Simulation summary

At the BEEF-vdW on rev-vdW-DF2 geometries level, an ordered monolayer of the carboxylic acid C11H5F17O2 (R-COOH → RCOO* + ½ H2, R = 1H,1H,2H,2H-perfluorodecyl) on pristine Al(111) (2.9 molecules per nm², 1 per cell) (remark: not checked against measurements) shows a work function of the surface without the monolayer of 4.26 eV.